Simulation summary

According to RPBE//rev-vdW-DF2, the Cl-transfer step from adsorbed RhCl(CO) to the Rh(100) surface, RhCl(CO)* → Rh(CO)* + Cl* (remark: this method puts whole depositions too far uphill) has a reaction energy (each species adsorbed separately) of 0.22 eV.
At the RPBE//r2SCAN+rVV10 level, the reaction F* + BF2* → BF3 (ligand's removal by a reducing agent's fragment; following BF3 → BF2* + F*; the grafted B is bonded to two Cu of the surface) on adsorbate-free Cu(111) (0.88 nm² cell) (remark: not checked against measurements) shows a reaction energy (to the separated products) of -1.85 eV, a reaction energy (to the adsorbed products, before desorption) of -1.68 eV and a desorption energy of the gaseous product of -0.17 eV.